With PBEsol, we obtain for the (100) facet of MnFe₆ (#12) (t_film = 8.9 Å) an average DOS within approximately ±0.2 eV of the Fermi level of 1.097 states/eV per atom, a spin polarization P close to the Fermi level of 8.41 % and a maximum site-projected spin moment of 2.927 μ_B.

With PBE, we obtain for the (101) facet of WPt (#123) (t_film = 11.4 Å) an average DOS within approximately ±0.2 eV of the Fermi level of 0.964 states/eV per atom.

With PBE, we obtain for RuCo (#10) an average DOS within approximately ±0.2 eV of the Fermi level of 1.478 states/eV per atom, a spin polarization P close to the Fermi level of -7.61 % and a maximum site-projected spin moment of 1.127 μ_B.

With PBEsol, we obtain for a (0001)-cut slab of Cu₂Al₃ (t ≈ 10 Å, outermost Al atoms replaced with Ta) (remark: doubtful) an average DOS within approximately ±0.2 eV of the Fermi level of 0.708 states/eV per atom.

With PBE, we obtain for the (11-20) surface of CoCu (R-3m) (3.7 Å film) an average DOS within approximately ±0.2 eV of the Fermi level of 1.121 states/eV per atom, a spin polarization P close to the Fermi level of -69.68 % and a maximum site-projected spin moment of 1.888 μ_B.

Calculations on the (010) facet of W₂Si₃Ge (#38) (t_film = 9.2 Å) with PW91 (remark: doubtful) yield an average DOS within approximately ±0.2 eV of the Fermi level of 0.501 states/eV per atom.

With RPBE, we obtain for ZrTiSi₂ (#26) an average DOS within approximately ±0.2 eV of the Fermi level of 0.304 states/eV per atom.

With PBEsol, we obtain for Nb an average DOS within approximately ±0.2 eV of the Fermi level of 1.544 states/eV per atom and an average vF of 5.532 10⁵ m/s.

Calculations on the (112̄0) facet of TiHfCN (#166) (t_film = 7.8 Å) with PBEsol yield an average DOS within approximately ±0.2 eV of the Fermi level of 0.321 states/eV per atom.

Calculations on the (001) facet of Ni₃Al₄ (#12) (t_film = 9.0 Å) with AM05 yield an average DOS within approximately ±0.2 eV of the Fermi level of 0.555 states/eV per atom.

With PBE, we obtain for K₂Ba₃Sr₃ (#160) an average DOS within approximately ±0.2 eV of the Fermi level of 1.417 states/eV per atom.

Calculations on the (100) surface of PtBi2 (I4/mmm) (6.8 Å film) with PBE yield an average DOS within approximately ±0.2 eV of the Fermi level of 0.569 states/eV per atom.

Calculations on the (101̄0) facet of hexagonal FeTe (#194) (t_film = 3.6 Å) with PBE yield an average DOS within approximately ±0.2 eV of the Fermi level of 0.976 states/eV per atom, a spin polarization P close to the Fermi level of -28.03 % and a maximum site-projected spin moment of 2.463 μ_B.

Calculations on the (010) facet of GeSiC (#44) (t_film = 3.4 Å) with PBEsol (remark: doubtful) yield an average DOS within approximately ±0.2 eV of the Fermi level of 0.176 states/eV per atom.

With AM05, we obtain for the (010) facet of MoGeO₄ (#65) (t_film = 6.7 Å) (remark: not the ground state; doubtful: the run may have ended in a false, metastable or unconverged electronic or spin state) an average DOS within approximately ±0.2 eV of the Fermi level of 0.725 states/eV per atom and a maximum site-projected spin moment of 0.001 μ_B.

With PBEsol, we obtain for the (010) facet of HfTi₂N₃ (#15) (t_film = 4.6 Å) an average DOS within approximately ±0.2 eV of the Fermi level of 0.610 states/eV per atom.

With LDA, we obtain for a 2D sheet of HfNbS₄ (#10) (1-layer slab) (remark: doubtful) an average DOS within approximately ±0.2 eV of the Fermi level of 0.412 states/eV per atom.

With r2SCAN, we obtain for MoRuGe₂ (#4) an average DOS within approximately ±0.2 eV of the Fermi level of 0.613 states/eV per atom.

Calculations on a (001)-cut slab of ZrC (thickness: approx. 9 Å) with PBEsol yield an average DOS within approximately ±0.2 eV of the Fermi level of 0.163 states/eV per atom.

Calculations on AgCuAl₂ (#99) with PBEsol yield an average DOS within approximately ±0.2 eV of the Fermi level of 0.370 states/eV per atom.

With revPBE+D3(BJ), we obtain for the (112̄0) facet of LuLa (#187) (t_film = 10.6 Å) an average DOS within approximately ±0.2 eV of the Fermi level of 1.608 states/eV per atom.

With RPBE, we obtain for Ti2NbN3 (Immm) an average DOS within approximately ±0.2 eV of the Fermi level of 0.429 states/eV per atom.

With BLYP, we obtain for the (110) facet of TaVWSi₆ (#107) (t_film = 9.0 Å) an average DOS within approximately ±0.2 eV of the Fermi level of 0.717 states/eV per atom.

Calculations on a (0001) film of Cu (about 14 Å thick, with Ag for the outermost Cu) with PBEsol yield an average DOS within approximately ±0.2 eV of the Fermi level of 0.296 states/eV per atom.

With PBEsol, we obtain for the (100) facet of CaPd₂As₂ (#139) (t_film = 4.3 Å) (remark: doubtful) an average DOS within approximately ±0.2 eV of the Fermi level of 0.435 states/eV per atom.

Calculations on the (100) facet of tetragonal ZrAl₃ (t_film = 4.0 Å) with PBEsol yield an average DOS within approximately ±0.2 eV of the Fermi level of 0.637 states/eV per atom.

With PBEsol, we obtain for the (100) facet of TiIrSi₂ (#11) (t_film = 9.2 Å) an average DOS within approximately ±0.2 eV of the Fermi level of 0.657 states/eV per atom.

With PBEsol, we obtain for the (110) facet of MnFeNi₂ (#123) (t_film = 3.7 Å) an average DOS within approximately ±0.2 eV of the Fermi level of 0.979 states/eV per atom, a spin polarization P close to the Fermi level of -53.86 % and a maximum site-projected spin moment of 3.924 μ_B.

Calculations on VPBr (#186) with PBE+D3(BJ) yield an average DOS within approximately ±0.2 eV of the Fermi level of 0.845 states/eV per atom, a spin polarization P close to the Fermi level of -26.44 % and a maximum site-projected spin moment of 0.311 μ_B.

With PBEsol, we obtain for the (112̄0) facet of Hf₂CH (#166) (t_film = 9.8 Å) an average DOS within approximately ±0.2 eV of the Fermi level of 0.517 states/eV per atom.

With PBEsol, we obtain for Ti2InN3 (P-3m1) an average DOS within approximately ±0.2 eV of the Fermi level of 0.297 states/eV per atom.

With LDA, we obtain for PdGa₂Al₂Ge (#160) an average DOS within approximately ±0.2 eV of the Fermi level of 0.305 states/eV per atom.